| Compound | Space group | Functional | Remark | Result |
|---|---|---|---|---|
| CaMgSe$_{2}$ | R3m, rhombohedral | vdW-DF-C09 | - | directional harmonic mean hole mass ⟨1/m$_{h}$*⟩⁻¹ 0.376 m₀; relative total energy (R-3m phase taken as zero) 79.03 meV/atom |
| AgCaO$_{4}$Sb | I-4, tetragonal | TM | - | directional harmonic mean hole mass ⟨1/m$_{h}$*⟩⁻¹ 5.497 m₀ |
| In$_{2}$O$_{6}$SnZn | R3, rhombohedral | DFT (PBEsol) | - | directional harmonic mean hole mass ⟨1/m$_{h}$*⟩⁻¹ 1.940 m₀; VRH shear modulus G 57.44 GPa; polycrystalline Young's modulus (Hill) 153.8 GPa; C$_{11}$ 277.4 GPa; C$_{12}$ 146.7 GPa |
| CdO$_{3}$Sr$_{2}$ | Imm2, orthorhombic | DFT (PBEsol) | doubtful | directional harmonic mean hole mass ⟨1/m$_{h}$*⟩⁻¹ 1.230 m₀ |
| H$_{6}$NaRuSc | F-43m, cubic | TM | - | directional harmonic mean hole mass ⟨1/m$_{h}$*⟩⁻¹ 5.572 m₀ |
| Cs3Rb5Se4 | Pm | DFT-LDA | - | directional harmonic mean hole mass ⟨1/m$_{h}$*⟩⁻¹ 1.693 m₀ |
| Ba5MgS6 | C2/m | r2SCAN meta-GGA | - | directional harmonic mean hole mass ⟨1/m$_{h}$*⟩⁻¹ 0.630 m₀ |
| In$_{3}$S$_{2}$Te | C2/m, monoclinic | PBEsol+D3(BJ) | - | directional harmonic mean hole mass ⟨1/m$_{h}$*⟩⁻¹ 0.185 m₀; energy of mixing ΔE$_{mix}$ (reference states: InTe and InS, both in space group R-3m) 14.84 meV/atom |
| IrSbP | P21/c | r2SCAN meta-GGA | doubtful | directional harmonic mean hole mass ⟨1/m$_{h}$*⟩⁻¹ 0.319 m₀ |
| Sc6InN7 | Immm | DFT (PBEsol) | - | directional harmonic mean hole mass ⟨1/m$_{h}$*⟩⁻¹ 0.403 m₀; VRH shear modulus G 148.9 GPa; polycrystalline Young's modulus (Hill) 360.6 GPa; Poisson's ratio (Voigt–Reuss–Hill average) 0.211; isotropic aggregate V$_{P}$ 8.976 km s⁻¹ |
| SrPdO3 | P63mc | LMBJ | - | directional harmonic mean hole mass ⟨1/m$_{h}$*⟩⁻¹ 2.992 m₀ |
| Hg$_{2}$MgS$_{5}$Zn$_{2}$ | Imm2, orthorhombic | MVS | - | directional harmonic mean hole mass ⟨1/m$_{h}$*⟩⁻¹ 0.573 m₀ |
| MgNa$_{2}$Te$_{4}$Zr | P2/m, monoclinic | MS0 | - | directional harmonic mean hole mass ⟨1/m$_{h}$*⟩⁻¹ 0.326 m₀ |
| MnNbVO6 | P1 | HSE06 hybrid DFT | doubtful | directional harmonic mean hole mass ⟨1/m$_{h}$*⟩⁻¹ 5.510 m₀ |
| Na$_{2}$PbS$_{2}$ | P-3m1, trigonal | mTASK | - | directional harmonic mean hole mass ⟨1/m$_{h}$*⟩⁻¹ 1.329 m₀ |
| Ba3Lu4O9 | R-3 | SCAN+rVV10 | - | directional harmonic mean hole mass ⟨1/m$_{h}$*⟩⁻¹ 1.410 m₀ |
| FH$_{2}$RbSr | P4/mmm, tetragonal | DFT-LDA | - | directional harmonic mean hole mass ⟨1/m$_{h}$*⟩⁻¹ 0.667 m₀; VRH shear modulus G 17.76 GPa; polycrystalline Young's modulus (Hill) 44.65 GPa; C$_{11}$ 57.55 GPa; C$_{12}$ 4.99 GPa |
| SrCdOSe | P63mc | MS1 | - | directional harmonic mean hole mass ⟨1/m$_{h}$*⟩⁻¹ 0.431 m₀ |
| MoN$_{3}$Sc | Cmcm, orthorhombic | mBEEF | - | directional harmonic mean hole mass ⟨1/m$_{h}$*⟩⁻¹ 0.572 m₀ |
| Cs$_{2}$HgTe$_{2}$ | I4/mmm, tetragonal | PBEsol+D3(BJ) | - | directional harmonic mean hole mass ⟨1/m$_{h}$*⟩⁻¹ 0.703 m₀ |
| CsAsSTe | R3m | DFT-LDA | doubtful | directional harmonic mean hole mass ⟨1/m$_{h}$*⟩⁻¹ 0.456 m₀ |
| LiRuSiTa | F-43m, cubic | DFT (PBEsol) | - | directional harmonic mean hole mass ⟨1/m$_{h}$*⟩⁻¹ 0.609 m₀; VRH shear modulus G 98.86 GPa; polycrystalline Young's modulus (Hill) 254.9 GPa; C$_{11}$ 281.1 GPa; C$_{12}$ 161.8 GPa |
| CP$_{2}$Sr | R-3m, rhombohedral | r2SCAN meta-GGA | - | directional harmonic mean hole mass ⟨1/m$_{h}$*⟩⁻¹ 0.300 m₀ |
| BeCsI$_{5}$Mg | P1, triclinic | TASK | doubtful | directional harmonic mean hole mass ⟨1/m$_{h}$*⟩⁻¹ 1.951 m₀ |
| AlPSe$_{4}$ | I-4, tetragonal | DFT (PBEsol) | - | directional harmonic mean hole mass ⟨1/m$_{h}$*⟩⁻¹ 0.685 m₀; VRH shear modulus G 13.96 GPa; polycrystalline Young's modulus (Hill) 34.47 GPa; C$_{11}$ 38.81 GPa; C$_{12}$ 2.65 GPa |
| AlTe$_{3}$Y | P2$_{1}$/m, monoclinic | DFT-LDA | doubtful | directional harmonic mean hole mass ⟨1/m$_{h}$*⟩⁻¹ 0.460 m₀ |
| As$_{4}$BeGe$_{2}$Mg | I-4, tetragonal | r2SCAN meta-GGA | - | directional harmonic mean hole mass ⟨1/m$_{h}$*⟩⁻¹ 0.213 m₀ |
| InKP$_{2}$S$_{6}$ | Imm2, orthorhombic | DFT-LDA | - | directional harmonic mean hole mass ⟨1/m$_{h}$*⟩⁻¹ 0.658 m₀; energy of mixing ΔE$_{mix}$ (reference states: InPS$_{3}$ and KPS$_{3}$, both in space group Immm) -1.779 meV/atom |
| elpasolite-type AlF$_{6}$NaRb$_{2}$ | - | r2SCAN meta-GGA | doubtful | directional harmonic mean hole mass ⟨1/m$_{h}$*⟩⁻¹ 4.477 m₀ |
| AlHgIS | P3m1, trigonal | DFT-LDA | - | directional harmonic mean hole mass ⟨1/m$_{h}$*⟩⁻¹ 0.490 m₀; VRH shear modulus G 14.20 GPa; polycrystalline Young's modulus (Hill) 36.43 GPa; C$_{11}$ 74.87 GPa; C$_{12}$ 22.11 GPa |
| CdCs$_{2}$O$_{2}$ | I4/mmm, tetragonal | DFT (PBEsol) | doubtful | directional harmonic mean hole mass ⟨1/m$_{h}$*⟩⁻¹ 1.758 m₀ |
| Ga5P2As3 | C2 | r2SCAN+D3(BJ)-ATM | - | directional harmonic mean hole mass ⟨1/m$_{h}$*⟩⁻¹ 0.168 m₀ |